Sc2Cu2Sn in Cmmm, (110) surface, 3.9 Å film | r2SCAN+SOC | WF 3.50 eV
L10 NiPt in P4/mmm, substitutional vanadium impurity at the nickel site, 1-in-16 replacement | GGA-PBEsol | electronic DOS in a window of about ±0.4 eV centered on the Fermi energy 1.444 states/eV per atom | spin polarization around the Fermi energy -30.23 % | total magnetic moment per cell 12.79 μB | largest local magnetic moment (spin contribution) 0.662 μB
trigonal TaSi$_3$C$_4$ in P3m1 | r2SCAN meta-GGA | cell length a 3.151 Å | c-axis lattice parameter 10.56 Å
MnRhCl6 in C2, sheet, 2 layers | r2SCAN meta-GGA | total magnetic moment per atom 0.50 μB per atom
tetragonal AgIn$_4$(100) slab in I4/m, slab thickness = 10.3 Å | HSE06 hybrid DFT | WF 4.04 eV
orthorhombic BaIrIn$_4$ in Pmma | DFT-LDA | electronic DOS in a window of about ±0.4 eV centered on the Fermi energy 0.361 states/eV per atom
TiCoAl in I4mm, (100) surface, 7.0 Å film | EAM (force field) | surface energy per unit area 1.53 J/m^2
tetragonal Pd$_7$AlGe$_2$(100) slab in I4/mmm, slab thickness = 6.0 Å | GGA-PBEsol | surface energy per unit area 1.53 J/m^2
tetragonal Ba$_2$MgAu$_4$Si$_3$ in P$\bar{4}$m2, neutral magnesium antisite on the silicon site (4-fold site), supercell size: 40 atoms, reference: pure elements | HSE06 hybrid DFT (remark: doubtful: it includes the strain energy of another functional's geometry) | formation enthalpy -0.18 eV
tetragonal Ta$_2$WMn(110) slab in P4/mmm, slab thickness = 8.8 Å | WC (remark: doubtful: it includes the strain energy of another functional's geometry) | surface energy per unit area 3.14 J/m^2
orthorhombic Zr$_2$Pt$_3$Si$_4$(110) slab in Cmce, slab thickness = 7.6 Å | r2SCAN meta-GGA | average nearest-neighbor distance 2.475 Å | vertical distance between the film's topmost and bottommost nuclei 6.624 Å | minimum distance between any two atoms 2.350 Å
Ag3Cu2 in I4/mmm, (110) surface, 7.9 Å film | GGA-PBEsol | WF 4.48 eV
Ti3IrCo2 in P-3m1 | BEEF-vdW | electronic DOS in a window of about ±0.4 eV centered on the Fermi energy 0.907 states/eV per atom | spin polarization around the Fermi energy 22.20 % | largest local magnetic moment (spin contribution) 1.237 μB
rhombohedral Hf$_2$CrMn$_3$ in R$\bar{3}$m, substitutional rhenium impurity at the manganese site, 1-in-12 replacement | MACE-MPA-0 (machine-learned potential) | substitutional energy -0.09 eV
Cr$_8$Ru$_5$, thin film exposing the (10$\bar{1}$1) face, approximately 8 Å thick, with Ta on the outermost Cr sites | r2SCAN meta-GGA | WF 4.21 eV
orthorhombic CdHgS$_2$(010) slab in Pmc2$_1$, slab thickness = 14.3 Å | GGA-PBEsol | conduction band minimum below the vacuum level 5.05 eV
RuCo3Cu in R3m, (11-20) surface, 5.1 Å film | r2SCAN meta-GGA (remark: doubtful: it includes the strain energy of another functional's geometry) | surface energy per unit area 2.36 J/m^2
Mg2Cd2SeTe3 in Amm2 | GGA-PBEsol (remark: doubtful) | static dielectric constant 9.5
monoclinic PtGeSb(010) slab in P2$_1$/c, slab thickness = 6.4 Å | HSE06 hybrid DFT | ionisation energy 4.57 eV
hexagonal Ti$_4$InGeC$_2$(11$\bar{2}$0) slab in P$\bar{6}$m2, slab thickness = 6.2 Å | r2SCAN+SOC | WF 3.38 eV
triclinic Sr$_4$Te$_3$Se$_5$ in P1 | r2SCAN meta-GGA | calculated band-gap energy 0.56 eV
tetragonal SrLa$_4$Pt$_4$ in I4/m | GGA-PBEsol (remark: without LO-TO splitting) | highest-frequency Γ mode without LO–TO splitting 127 cm^-1
rhombohedral Ga$_6$AlP$_6$As in R3m, neutral vacant gallium site (site 3 of 6), supercell size: 42 atoms, reference: pure elements | DFT-LDA (remark: doubtful: it includes the strain energy of another functional's geometry) | formation enthalpy 4.14 eV
orthorhombic MgZn$_2$Se$_2$Te in Imm2 | DFT-LDA (remark: doubtful: it includes the strain energy of another functional's geometry) | heat of formation -0.64 eV/atom